r²SCAN+rVV10 predicts that KAlO2 in Fd-3m has a magnetic moment per atom of 0.00 μB/atom. r2SCAN gives monoclinic C2NZr8 in C2/m, no. 12 a magnetic moment per atom of 0.00 μB/atom. r2SCAN predicts that tetragonal intermetallic Mn3Co4Sn in I4/mmm, no. 139 has a magnetic moment per atom of 1.64 μB/atom. r²SCAN0 gives BiF3 in P-3c1 a magnetic moment per atom of 0.00 μB/atom. PBEsol predicts that tetragonal yttrium palladium silicide YPd2Si2 in I4/mmm, no. 139 has a magnetic moment per atom of 0.00 μB/atom. r2SCAN gives cubic strontium magnesium zinc sulfide SrMg3Zn12S16 in I-43m, no. 217 a magnetic moment per atom of 0.00 μB/atom. r2SCAN gives Pd13Al2 in C2/m (remark: the magnetic order is undecided) a magnetic moment per atom of 0.04 μB/atom. B3LYP gives cubic strontium magnesium germanide SrMg31Ge16 in I-43m, no. 217 a magnetic moment per atom of 0.00 μB/atom. r²SCAN+rVV10 predicts that tetragonal mercury cadmium zinc sulfide Hg2CdZnS4 in I-4, no. 82 has a magnetic moment per atom of 0.00 μB/atom. r2SCAN predicts that orthorhombic zirconium iron germanide ZrFe3Ge2 in Pmmn, no. 59 has a magnetic moment per atom of 1.02 μB/atom. HSE06 predicts that GdNiO2 in C2/m has a magnetic moment per atom of 0.00 μB/atom. r2SCAN gives cubic manganese(II) fluoride in Fm-3m, no. 225 a magnetic moment per atom of 0.00 μB/atom. r2SCAN predicts that hexagonal intermetallic Ti6ZnGa in P-6m2, no. 187 (remark: the magnetic order is undecided) has a magnetic moment per atom of 0.10 μB/atom. HSE06 predicts that Ba3WN4 in Pbca has a magnetic moment per atom of 0.00 μB/atom. r2SCAN predicts that cubic intermetallic Ir7Pt in Fm-3m, no. 225 has a magnetic moment per atom of 0.00 μB/atom. r²SCAN+rVV10 gives cubic ordered HgTe0.875Se0.125 in F-43m, no. 216 a magnetic moment per atom of 0.00 μB/atom. r2SCAN predicts that monoclinic nickel iron selenide Ni2FeSe4 in C2/m, no. 12 has a magnetic moment per atom of 0.25 μB/atom. r²SCANh gives tetragonal yttrium indium aluminum phosphide YIn23Al8P32 in P-42m, no. 111 a magnetic moment per atom of 0.00 μB/atom. r2SCAN gives Ba3CrO6 in Cmc21 a magnetic moment per atom of 0.00 μB/atom. r2SCAN gives cubic intermetallic Fe7Co24Sn in Pm-3m, no. 221 a magnetic moment per atom of 1.93 μB/atom. r2SCAN predicts that tetragonal calcium lead molybdenum oxide Ca7PbMo8O32 in I-4, no. 82 has a magnetic moment per atom of 0.00 μB/atom. r2SCAN gives rhombohedral intermetallic Ti3Co4Cu in R-3m, no. 166 a magnetic moment per atom of 0.00 μB/atom. r2SCAN gives tetragonal scandium iridium aluminum boride Sc2Ir5AlB2 in P4/mbm, no. 127 a magnetic moment per atom of 0.00 μB/atom. HSEsol gives cubic calcium yttrium oxide CaY2O4 in Fd-3m, no. 227 a magnetic moment per atom of 0.00 μB/atom.